Simulation summary

When the band of the antisymmetric N-H stretch of weakly hydrogen-bonded NH2 bonded to Si (one mode per cell) at the reacting site after the step N-H* + SiMe3(NMe2) → N-SiMe3* + HNMe2 on (NH₂ + H)/Si(100)-(2×1) with one pair on every dimer and all pairs oriented alike along the row (cell covering 1.2 square nanometres) is calculated with GGA-PBEsol (remark: the product may have lower forms), the harmonic vibrational frequency is 3475 1/cm. We ran rev-vdW-DF2 on the band of the antisymmetric Si-N stretch of NH bonded to two Si (one mode per cell) at the reacting site after the step N-H* + SiMe3(NMe2) → N-SiMe3* + HNMe2 on α-cristobalite SiO₂(101) with a surface NH₂ density of 4.9 nm⁻² (cell covering 1.6 square nanometres) (remark: such values missed their lab check in r2SCAN+rVV10; one of several forms of this termination; the product may have lower forms) and found that its harmonic vibrational frequency is 933 1/cm. When Si-site Be neighboring a H interstitial defect in 4H-SiC (4H polytype, charge -1, nearly C3v symmetry, local vibrational mode: the 3rd highest of 4, in a phonon gap) is calculated with RPBE at r2SCAN's lattice (remark: its lab check passed, but had no case like this), the harmonic frequency is 671 1/cm. We ran PBEsol at r2SCAN's lattice on a H interstitial defect in α-Al₂O₃ (space group R3̄c) (charge -1, S6 symmetry, local vibrational mode: the 2nd highest of 2, a bend or wag of H across its bonds to Al and Al, 2-fold degenerate) and found that its harmonic frequency is 1311 1/cm. We ran GGA-PBEsol on the band of the N-H stretch of hydrogen-bonded NH2 bonded to Hf and Si (one mode per cell) at the reacting site after the step N-H* + Hf(OMe)4 → N-Hf(OMe)3* + MeOH on (0001) surface of β-Si₃N₄ bearing 6.0 NH₂ and 6.0 NH per square nanometer (cell covering 1.5 square nanometres) (remark: such values missed their lab check in r2SCAN+rVV10; the product may have lower forms) and found that its harmonic vibrational frequency is 3163 1/cm. When Zr-site Al neighboring a H interstitial defect in HfZrO₄ (space group Pc) (polar orthorhombic phase, Hf and Zr in alternate (001) planes, charge 0, C1 symmetry, local vibrational mode: the highest of 2 found about its light atoms, mainly a stretch of O-H) is calculated with HSE06 at r2SCAN's lattice (remark: further local modes may be missing; rough, as the stretch pulls hard on its neighbours), the harmonic frequency is 3564 1/cm. We ran ωB97X-D3(BJ) on gaseous NiHF (name: fluorohydridonickel) and found that its harmonic frequency ω_1 (of 3 modes, lowest first) is 336 1/cm, its harmonic frequency ω_2 (of 3 modes, lowest first) is 650 1/cm and its harmonic frequency ω_3 (of 3 modes, lowest first) is 1938 1/cm. We ran ωB97X-D3(BJ) on gaseous CrCl3⁻ (quintet, anion of: chromium trichloride) and found that its harmonic frequency ω_1 (of 6 modes, lowest first) is 58 1/cm, its harmonic frequency ω_2 (of 6 modes, lowest first) is 90 1/cm, its harmonic frequency ω_3 (of 6 modes, lowest first) is 115 1/cm, its harmonic frequency ω_4 (of 6 modes, lowest first) is 287 1/cm, its harmonic frequency ω_5 (of 6 modes, lowest first) is 377 1/cm and its harmonic frequency ω_6 (of 6 modes, lowest first) is 382 1/cm. We ran rev-vdW-DF2 on the band of the rock of CH3 bonded to C (mixed with the twist of CH2 bonded to C and S; the higher in wavenumber of 2 such; one mode per cell) at the reacting site after the step EtSH → SEt* + H* (EtSH dissociates at a bond to H) on clean Mo(110) surface (cell covering 1.1 square nanometres) (remark: such values missed their lab check in r2SCAN+rVV10; the product may have lower forms) and found that its harmonic vibrational frequency is 1208 1/cm. When the band of the bend of OH bonded to two Hf (mixed with the antisymmetric Hf-O stretch of O bonded to three Hf; the 3rd highest in wavenumber of 5 such; one mode per cell) at the reacting site after the step O-HfCl3* + H2O → O-HfCl2(OH)* + HCl (earlier: HfCl4 binds at O-H and loses Cl as HCl) on hydroxylated m-HfO₂(1̄11) (2.3 terminal OH and 2.3 μ-OH per nm²) (cell covering 1.3 square nanometres) is calculated with r2SCAN+rVV10 (remark: such values missed their lab check in r2SCAN+rVV10; the product may have lower forms), the harmonic vibrational frequency is 674 1/cm and the harmonic wavenumber after deuteration (H → D) is 525 1/cm. We ran HSE06 at r2SCAN's lattice on a H interstitial defect in zincblende SiGe (an ordered alloy, charge -1, C3v symmetry, local vibrational mode: the 2nd highest of 3, a bend or wag of H across its bond to Si, 2-fold degenerate) and found that its harmonic vibrational frequency (64-site supercell, single k-point) is 850 1/cm. When N on O's site next to P on Si's site in HfSiO4 (space group I41/amd) (charge -2, Cs symmetry, local vibrational mode: the 2nd highest of 3, in a phonon gap) is calculated with HSE06 at r2SCAN's lattice (remark: its lab check passed, but had no case like this), the harmonic frequency is 800 1/cm. We ran r2SCAN+rVV10 on the band of the Ge-Cl stretch of Cl bonded to Ge (mixed with the motion of the slab's own bonds; 8 modes per cell) on Ge(100)-(2×1), with one Cl on each dimer atom (1.3 nm² cell) and found that its harmonic vibrational frequency (intensity-weighted average) is 417 1/cm. We ran PBEsol at r2SCAN's lattice on a H interstitial defect in rutile GeO₂ (space group P4₂/mnm) (charge +1, Cs symmetry, local vibrational mode: the highest of 4, mainly a stretch of O-H) (remark: rough, as the stretch pulls hard on its neighbours) and found that its harmonic frequency is 2959 1/cm. We ran GGA-PBEsol on the band of the symmetric C-H stretch of CH3 bonded to N (2 modes per cell) at the reacting site after the step SiMe3(NMe2) → SiMe3* + NMe2* on bare AlN(10-10) (cell covering 0.9 square nanometres) (remark: the product may have lower forms) and found that its harmonic vibrational frequency (intensity-weighted average) is 2813 1/cm. When the band of the In-F stretch of F bonded to two In (4 modes per cell) on fluorinated bixbyite In2O3(111), with 10.1 F per nm² (cell covering 1.8 square nanometres) is calculated with rev-vdW-DF2 (remark: such values missed their lab check in r2SCAN+rVV10; one of several forms of this termination; less sure, as it couples to atoms that were held), the harmonic vibrational frequency (intensity-weighted average) is 415 1/cm.